DFT results

Task: estimate the PET-MAD-S 1.6 (machine-learned potential) result for CaSn2S3 [P-3m1] (on the lattice of CaSn2Se3).
Answer: lowest optical-branch frequency at the BZ center (negative for an imaginary mode) -71.83 cm⁻¹

Q: What does GGA-PBEsol give for Al2Ga2InAs5 [Imm2]?
A: The lowest optical-branch frequency at the BZ center (negative for an imaginary mode) is 49.08 cm⁻¹.

Task: estimate the r²SCAN result for GaIn6P4As3 [R3m].
Answer: lowest optical-branch frequency at the BZ center (negative for an imaginary mode) 28.91 cm⁻¹

Q: What does r²SCAN give for In2LuTe2S2 [Cm]?
A: The lowest optical-branch frequency at the BZ center (negative for an imaginary mode) is 15.05 cm⁻¹.

Task: estimate the r²SCAN result for CdC2N2Se2 [C2/c].
Answer: lowest optical-branch frequency at the BZ center (negative for an imaginary mode) 22.47 cm⁻¹, direction-averaged optical dielectric constant 3.782 and isotropically averaged refractive index n(λ → ∞) 1.945

Task: estimate the GGA-PBEsol result for CaBeF4 [I41/a] (+3.6% shear strain between [110] and [001]).
Answer: lowest optical-branch frequency at the BZ center (negative for an imaginary mode) 139.5 cm⁻¹, direction-averaged optical dielectric constant 2.255 and isotropically averaged refractive index n(λ → ∞) 1.502
In the lab, unstrained CaBeF4 (I41/amd) shows a refractive index of 1.393 (at 589 nm, greatest principal value).

Task: estimate the MACE-MPA-0 (machine-learned potential) result for TiHfB4 [Immm].
Answer: lowest optical-branch frequency at the BZ center (negative for an imaginary mode) 208.6 cm⁻¹

Q: What does rVV10 give for MoZrSe3Te [P3m1]?
A: The lowest optical-branch frequency at the BZ center (negative for an imaginary mode) is 19.65 cm⁻¹.

Q: What does GGA-PBEsol give for Y10PN [P2/m] (+1% (001) biaxial strain)?
A: The lowest optical-branch frequency at the BZ center (negative for an imaginary mode) is 34.04 cm⁻¹.

Task: estimate the r²SCAN result for Ag2Au3 [C2/m] (+2.4% biaxial (001) strain at constant perpendicular cell length).
Answer: lowest optical-branch frequency at the BZ center (negative for an imaginary mode) 53.65 cm⁻¹

Task: estimate the PET-OMat-S (machine-learned potential) result for Cd3MgSe2Te2 [Cmm2].
Answer: lowest optical-branch frequency at the BZ center (negative for an imaginary mode) 37.51 cm⁻¹, direction-averaged lattice contribution to the thermal conductivity at 300 K 3.915 W/m-K and mean κ_lat of the monoisotopic crystal at T = 300 K 3.978 W/m-K

Q: What does r²SCAN give for Sn2Si2CGe3 [Pmm2]?
A: The lowest optical-branch frequency at the BZ center (negative for an imaginary mode) is 54.70 cm⁻¹.

Task: estimate the DFT-LDA result for Cu3Ga [Fm-3m].
Answer: lowest optical-branch frequency at the BZ center (negative for an imaginary mode) 161.9 cm⁻¹

Task: estimate the MACE-MPA-0 (machine-learned potential) result for PtPd2Sc3 [P4/mmm].
Answer: lowest optical-branch frequency at the BZ center (negative for an imaginary mode) 62.98 cm⁻¹

Task: estimate the HSE result for GaYLaSi [Amm2].
Answer: lowest optical-branch frequency at the BZ center (negative for an imaginary mode) 120.8 cm⁻¹

Q: What does SevenNet-0 (machine-learned potential) give for CdCu [Pnma]?
A: The lowest optical-branch frequency at the BZ center (negative for an imaginary mode) is 48.89 cm⁻¹.